First-principles data

When NaTaO3/KTaO3 on NaTaO3(001) is calculated with a dielectric-dependent hybrid + spin-orbit coupling, the valence band offset ΔE_v (positive if lower in KTaO₃) is -0.109 eV, the calculated E_g(NaTaO₃) is 4.48 eV and the calculated E_g(KTaO₃) is 3.87 eV.
We ran HSE06 + spin-orbit coupling on InP/CdS on InP(110) and found that its valence band offset ΔE_v (positive if lower in CdS) is 0.909 eV, its calculated E_g(InP) is 1.38 eV and its calculated E_g(CdS) is 2.09 eV. As measured, the interface of InP with CdS has a valence band offset of 0.77 eV (InP's edge is the higher, (110) face, crystalline CdS on InP(110), photoemission).
We ran HSE06 + spin-orbit coupling on Ga0.9375Al0.0625N/Ga0.3125Al0.6875N, coherently strained to (10−10)-oriented Ga0.3125Al0.6875N (remark: this method failed a lab check: barrier for holes) and found that its valence band offset ΔE_v (positive if lower in Ga0.3125Al0.6875N) is 0.554 eV.
When CaSn0.5Ti0.5O3/Ca0.5Pb0.5Sn0.5Ti0.5O3 on SrTiO3(001) is calculated with a dielectric-dependent hybrid + spin-orbit coupling, the valence band offset ΔE_v (positive if lower in Ca₀.₅Pb₀.₅Sn₀.₅Ti₀.₅O₃) is -1.58 eV, the calculated E_g(CaSn₀.₅Ti₀.₅O₃) is 5.27 eV and the calculated E_g(Ca₀.₅Pb₀.₅Sn₀.₅Ti₀.₅O₃) is 3.42 eV.